DFT results

reaction BH2(NH2)(g) + e⁻ → BH(NH2)⁺(g) + H⁻(g) + e⁻
functional: CCSD(T)//ωB97X-D3(BJ)
remark: not checked against measurements
reaction threshold energy from thermochemistry at 0 K: 10.71 eV

bimolecular oxidative-addition reaction between Ni(CO)3(g) and CH3CH2I(g) producing Ni(C2H5)I(CO)3(g)
functional: ωB97X-D3(BJ)
remark: the path may end in a higher isomer of the product
S(products) − S(reactants) at 298 K and 1 bar: -164.6 J/(mol K)
zero-point vibrational energy contribution to the heat of reaction: 3.4 kJ mol⁻¹

α-GaN, F_{N}, charge +1, spin 1/2, about Cs symmetry, nucleus: Ga with 3 N at 1.95 Å, with the most spin
functional: HSE06
remark: this charge is never the stable one
⁶⁹Ga quadrupole coupling constant: 30.5 MHz
EFG asymmetry (Vxx − Vyy)/Vzz: 0.03
spin density integrated over the atom's Voronoi cell: 0.360 electrons
s contribution to the site's PAW-sphere spin magnetisation: 0.092 electrons
p-orbital spin population in the atom's PAW sphere: 0.134 electrons
d contribution to the site's PAW-sphere spin magnetisation: 0.004 electrons

ZnInGaO4 [R3m], oxygen vacancies, ordered model, (1 Ga + 3 In)-coordinated O site, charge +2, no free-carrier scattering, 1e20 defects/cm³
functional: HSE06 (partly with r2SCAN force constants) + T-matrix and Boltzmann transport
remark: the same calculation in r2SCAN missed its lab check on dopants that give free carriers; the defect's scattering is probably a little low; the real, disordered material conducts heat much less well; a lower structure may have been missed; this charge state may not be the stable one
mean phonon relaxation rate due to defect scattering at 0.5 THz: 0.021 ns⁻¹
mean phonon relaxation rate due to defect scattering at 1 THz: 0.36 ns⁻¹
mean phonon relaxation rate due to defect scattering at 1.5 THz: 1.9 ns⁻¹
mean phonon relaxation rate due to defect scattering at 2 THz: 8.3 ns⁻¹
mean phonon relaxation rate due to defect scattering at 3 THz: 62 ns⁻¹
mean phonon relaxation rate due to defect scattering at 4 THz: 78 ns⁻¹

SiCl(CH3)3* dissociation into SiCl(CH3)2* and CH3* on Ir(111)
functional: RPBE//rev-vdW-DF2
remark: not checked against measurements
reaction energy with each species adsorbed separately: -0.63 eV

substitutional In at a lattice site 2.0 Å below the ferromagnetic Ni(111) surface
functional: RPBE on rescaled rev-vdW-DF2 geometries
remark: the same calculation in rev-vdW-DF2 missed its lab check on pure metals
substitution energy of In for Ni (In referenced to gas-phase InH3 minus 3/2 H2, Ni to ferromagnetic bulk Ni): -1.32 eV
E_seg (vs. equivalent site 4.0 Å deep, negative when this site is preferred): -0.04 eV

clean NiAl(110), etch step HF(g) → F (on 1 Al) + H (on 1 Al and 2 Ni) (HF breaking its H-F bond), 0.92 nm² cell
functional: r2SCAN+rVV10
F-H separation at the saddle point (bond broken in the reaction): 1.14 angstrom
minimum possible magnitude of the TS imaginary frequency: 804 1/cm

4H-SiC [P63mc], interstitial Fe, 4H polytype, charge +1, spin 3/2, about C3v symmetry, nucleus: Si with 4 C at 1.81 to 2.01 Å and 1 Fe at 2.15 Å, 2.15 Å from the atom with the most spin, mean of 3 alike
functional: DD-PBE0 on HSE06 geometries
spin density integrated over the atom's Voronoi cell: 0.014 electrons

reaction MeCpH* → (MeCp)* + H* on Sc/Si-terminated ScSi(010) (axes c < a < b), MeCpH: 1-methylcyclopentadiene
functional: harmonic transition-state theory on optB88-vdW//rev-vdW-DF2
remark: the same calculation in rev-vdW-DF2 missed its lab check on barriers
log10 of the forward rate constant in s⁻¹ at 200 °C: 11.2
log10 of the forward rate constant in s⁻¹ at 300 °C: 11.5
log10 of the forward rate constant in s⁻¹ at 400 °C: 11.8
log10 of the reverse reaction rate per site in s⁻¹ at unit coverages and 300 °C: 1.0
log10 of the reaction probability per gas-surface collision at 300 °C: 0.0

clean Ru(0001) surface, surface Ru atom (bonded to 9 Ru, and to Ti and Br of the adsorbate; level with the adsorbate-free surface's top heavy atom; one of 4 alike) beside intact adsorbed TiBr4, coverage 0.99 per nm²
functional: RPBE ΔSCF on r2SCAN+rVV10 geometries
remark: its lab check passed, but had no case like this; partly dissociated, with a bond stretched by over 18%
Ru 3d5/2 core-electron binding energy (CEBE) from EF on a scale anchored to one measured line: 279.76 eV
Ru 3d5/2 CLS relative to the substrate component: -0.24 eV

bare (001) face of TiSi2 in the C54 structure (Strukturbericht notation), reaction HfCpCl3 → HfCl3* + C5H5* (HfCpCl3 = trichloro(cyclopentadienyl)hafnium), 1.57 nm² cell, gas at 10 Pa
functional: transition-state theory on r2SCAN+rVV10
remark: this method missed its lab check on sticking probabilities; a higher saddle may lie on the way; includes a rearrangement of the surface; other bonds change too; the product can fall back, so it assumes a further step that takes 1 s; the slab has a lower form; with estimated vibrations
log10 of the net rate per site in s⁻¹ at 150 °C, ignoring competing reactions: 0.7
log10 of the net rate per site in s⁻¹ at 250 °C, ignoring competing reactions: 0.7
log10 of the net rate per site in s⁻¹ at 350 °C, ignoring competing reactions: 0.6
log10 of the net rate per site in s⁻¹ at 450 °C, ignoring competing reactions: 0.6

a-SiO2 (4.1 OH/nm²), tris(dimethylamino)silane adsorbed on a full inhibitor layer of (dimethylamino)trimethylsilane (bound by SiMe3(NMe2) + H* → SiC3H9* + C2H7N; 2.8 per nm²), less one molecule per cell,, 1.45 nm² cell
functional: HSE06-D3(BJ)//r2SCAN+rVV10
remark: not checked against measurements; one patch of a glass that a learned potential made; the slab has a lower form
E_ads of the molecule (negative = bound): -0.76 eV

ZrO2 in the polar orthorhombic Pca2_1 structure with La replacing 3.12% and Gd replacing 3.12% of the cations, charge-balanced by vacancies on 1.56% of the O sites, stress-free, one quasi-random Zr30LaGdO63 cell, uniform polarization reversal with the polar and spacer layers swapping roles
functional: r2SCAN+rVV10
mean anion–cation relative displacement: 0.526 angstrom
path-averaged Z* per anion: -1.97 e

fluorine substituting for oxygen in amorphous indium gallium zinc oxide (In:Ga:Zn = 2:1:1), at an O site originally bonded to Ga at 1.86 Å, Ga at 1.88 Å, Zn at 2.10 Å, In at 2.14 Å, Fermi level at the conduction band minimum, against ½F2 and ½O2
functional: r²SCAN
remark: a learned potential made the glass; not checked against measurements; one site in one model; in a larger cell the conduction band may take its electrons; includes a lasting rearrangement of the glass
formation energy of the defect in the -1 charge state: 3.15 eV

vapor-phase conversion of Al(CH3)2Cl and SiH3 into Al(CH3)2 and SiH3Cl by an abstraction mechanism
functional: r2SCAN-D4 on a saddle from the learned potential OrbMol-v2
remark: not checked against measurements; DFT didn't confirm this saddle
saddle-point electronic energy relative to the reactant asymptote on the doublet potential energy surface: 30.4 kJ mol⁻¹

the reaction Co(iPr-amd)* → Co(CH3CH(CH3)NC(CH3)NC(CH3)CH3)* + H* on Co/Si-terminated CoSi(100), iPr-amd: N,N'-diisopropylacetamidinate
functional: optB88-vdW//rev-vdW-DF2
remark: the same calculation in rev-vdW-DF2 missed its lab check; the barrier may be too low, as DFT didn't follow the whole path
intrinsic activation energy of the surface step, from the adsorbed reactant: 1.22 eV

adsorbed Ag5 cluster on otherwise adsorbate-free wurtzite ZnO(10-10), unreacted with the surface
functional: PBEsol
remark: the same calculation in r2SCAN+rVV10 missed its lab check; the heaped form may be barely stable, or a saddle
energy of the heaped or upright form less the flat-lying form: 0.49 eV

[Cr(C6H4O2)(H2O)4]+ in water, octahedral, quartet, ligand bound by 2 phenolic O; ligand, in any protonation state: catecholate
functional: ωB97M-V/SMD//B3LYP-D4 with 12 explicit outer waters
Σq_IAO(outer H2O): 0.39 e

dissociative electron capture by Bi(NH2) in the gas phase to form Bi⁻ and NH2
functional: PBE0-D3(BJ)//ωB97X-D3(BJ)
remark: not checked against measurements
reaction threshold energy from thermochemistry at 0 K: 0.92 eV

the reaction CH3I* → CH3* + I* on Mo(321)
functional: harmonic transition-state theory on optB88-vdW//rev-vdW-DF2
remark: the same calculation in rev-vdW-DF2 missed its lab check on barriers
log10 of the forward rate constant in s⁻¹ at 200 °C: 12.0
log10 of the forward rate constant in s⁻¹ at 300 °C: 12.1
log10 of the forward rate constant in s⁻¹ at 400 °C: 12.1
log10 of the reverse reaction rate per site in s⁻¹ at unit coverages and 300 °C: -8.3
log10 of the reaction probability per gas-surface collision at 300 °C: 0.0

half-Heusler MgPtSb [F-43m], averaged over orientations, single crystal with fully diffuse surfaces
functional: r2SCAN + a Boltzmann size-effect model
remark: not checked against measurements; its bulk resistivity comes from a calculation that missed its lab check
square-wire resistivity at 295 K and 5 nm linewidth: 34.1 micro-ohm cm
square-wire resistivity at 295 K and 10 nm linewidth: 22.7 micro-ohm cm
square-wire resistivity at 295 K and 20 nm linewidth: 16.9 micro-ohm cm
square-wire resistivity at 295 K and 50 nm linewidth: 13.6 micro-ohm cm

isolated neutral O–Cd atom pair, lowest electronic state found
functional: scalar-relativistic r2SCAN
highest occupied molecular orbital energy at a separation of 0.2 Å: -6.70 eV
highest occupied molecular orbital energy at a separation of 0.25 Å: -5.96 eV
highest occupied molecular orbital energy at a separation of 0.3 Å: -5.69 eV
highest occupied molecular orbital energy at a separation of 0.35 Å: -5.91 eV
highest occupied molecular orbital energy at a separation of 0.4 Å: -6.59 eV
highest occupied molecular orbital energy at a separation of 0.45 Å: -6.81 eV

gas-phase dissociative electron attachment e⁻ + Re(O)Me → ReMe⁻ + O
functional: PBE0-D3(BJ)//ωB97X-D3(BJ)
remark: not checked against measurements; includes a large, rough spin-orbit shift
reaction threshold energy from thermochemistry at 0 K: 5.89 eV

β-Si3N4, Ti_{Si}–Va_{N} pair, charge 0, spin 1/2, on the N site with 3 Si at a mean 1.73 Å, about Cs symmetry
functional: r2SCAN on HSE06 geometries
N↑ − N↓ summed over all N atoms: 0.18 electrons
N↑ − N↓ summed over all Si atoms: 0.26 electrons
N↑ − N↓ summed over all Ti atoms: 0.57 electrons

B27-TiB, (011) top surface, current in that plane and perpendicular to [01-1], single crystal with fully diffuse surfaces
functional: r2SCAN + a Boltzmann size-effect model
remark: not checked against measurements; its bulk resistivity comes from a calculation that missed its lab check
square-wire resistivity at 295 K and 5 nm linewidth: 68.5 micro-ohm cm
square-wire resistivity at 295 K and 10 nm linewidth: 46.4 micro-ohm cm
square-wire resistivity at 295 K and 20 nm linewidth: 35.5 micro-ohm cm

Al3Ti [I4/mmm], substitutional Ti on the Al sublattice paired with a single Al vacancy, D022 structure
functional: RPBE + transition-state theory with r2SCAN vibrations
remark: the same calculation in r2SCAN missed its lab check on diffusion in compounds; its lowest form is Ti vacancy plus 2 × Ti on Al's site; uses lower magnetic states in which it wasn't relaxed
log10 D_defect (cm²/s) at 300 °C, in-plane (⊥ c): -13.9

a rearranged form of bare monoclinic HfO2(001), after adsorbing 5.7 HBr per nm², 1.05 nm² cell
functional: r2SCAN+rVV10
remark: a rebuilt layer, which a real surface needn't reach
broken backbonds per supercell: 5

LiIrB [Fddd], r2SCAN structure, axes a < b < c
functional: r2SCAN + Boltzmann transport with a constant relaxation time
remark: this method missed its lab check on Hall coefficients for a constant mean free path
ordinary Hall coefficient R0 at 295 K in a weak field parallel to a (negative for electron-like carriers): 16.7 ×10⁻¹⁰ m³/C
ordinary Hall effect (OHE) coefficient in a weak b-axis magnetic field at 295 K (negative for electrons): 11.7 ×10⁻¹⁰ m³/C
low-field ordinary RH (295 K, H ∥ c): -21.7 ×10⁻¹⁰ m³/C
directional mean of the ordinary Hall coefficient for ωcτ ≪ 1 at 295 K (RH < 0 for electrons): 2.24 ×10⁻¹⁰ m³/C

diamond cubic Si, Se_{Si}
functional: r2SCAN with HSE06 band edges
remark: unreliable, as a larger cell changes the relaxation energy greatly
avg. phonon energy (e⁻ capture at q = +2): 42 meV

CoSi2(111) without adsorbates, its outer trilayer consisting of one Co plane between two Si planes, Si atom (in C8H21N2Si; bonded to H and 2 N, and to Co of the surface) of reacted SiH2(NEt2)2 (split into C8H21N2Si (on Co and Si) and H (on Co)), coverage 0.91 per nm²
functional: r2SCAN on r2SCAN+rVV10 geometries
remark: other products may be lower
ground-state QTAIM charge of Si: 2.09 e
QTAIM charge of Si in the presence of the core hole, including the hole's charge: 1.36 e
Bader electron gain ΔN of the adsorbate in response to core ionization (overestimates the transferred charge): 1.07

one Pd atom on free-standing monolayer h-BN with a single B vacancy, at 4% biaxial tension, at the transition state for passing through
functional: r2SCAN+rVV10
vertical distance from the sheet midplane: 0.00 angstrom
Pd Bader charge: 0.81 e
Hirshfeld spin moment of Pd: 0.43 Bohr magnetons
total magnetization: 1 Bohr magnetons
shortest Pd-N distance: 1.88 angstrom
deformation energy, E_def, of the 2D sheet: 0.58 eV

the gas-phase dissociation ZrCl(OH)3⁺ → ZrCl(OH)2⁺ + OH
functional: ωB97M-V//ωB97X-D3(BJ)
remark: not checked against measurements; a structure keeps a stray imaginary mode
E_diss at 0 K: 1.80 eV